Calculated properties

α-cristobalite SiO2(101) with 4.9 Si-CH3 per nm², surface C atom (bonded to 3 H and Si; 0.5 Å below the surface's top heavy atom; one of 4 alike) by r²SCAN on r²SCAN+rVV10 geometries => Bader atomic charge q(C) in the electronic ground state -0.79 e, Q_Bader of C (final state, incl. core-hole charge) -1.42 e